Task: estimate the HSE06 on r²SCAN+rVV10 geometries result for a vacuum-separated Hf₀.₅Zr₀.₅O₂ (111) slab containing 3 cation planes and constructed from the non-centrosymmetric orthorhombic structure (space group Pca2_1) (P along c, Hf and Zr ordered on alternate planes, 1×2 in-plane supercell, transfer of 1 O²⁻ per 91 Å² from the negative side to the positive side) (remark: not checked against measurements; the k-mesh can miss a band edge).
Answer: ionisation energy E_I on the P+ side 7.77 eV, IE of the P⁻ face 7.58 eV, electron affinity χ of the positively poled surface 2.42 eV, electron affinity of the negative polar surface 2.22 eV and theoretical VBM–CBM gap (counting any surface states) 5.4 eV

Task: estimate the HSE06 on r²SCAN+rVV10 geometries result for a vacuum-separated HfO₂ (100) slab containing 6 cation planes and constructed from the non-centrosymmetric orthorhombic structure (space group Pca2_1) (P ∥ c, 4 H₂O(ads) per face, 25 Å² cell) (remark: this method missed its lab check; some molecules are loosely bound and turn easily; sensitive to the arrangement of H; the k-mesh can miss a band edge).
Answer: ionisation potential from the bulk valence band maximum averaged over the two faces 6.39 eV

Q: What does one-shot HSE06 on r²SCAN+rVV10 orbitals and geometries give for a vacuum-separated ZrO₂ (011) slab containing 8 cation planes and constructed from the non-centrosymmetric orthorhombic structure (space group Pca2_1) (polar axis ∥ c, 1 (3 O → 2 N)/38 Å² per face) (remark: not checked against measurements; it may have no barrier to the lower form; only metastable; the k-mesh can miss a band edge)?
A: The ionisation energy E_I on the P+ side is 5.14 eV, the IE of the P⁻ face is 6.08 eV, the electron affinity χ of the positively poled surface is 1.83 eV, the electron affinity of the negative polar surface is 2.77 eV and the theoretical VBM–CBM gap (counting any surface states) is 3.3 eV.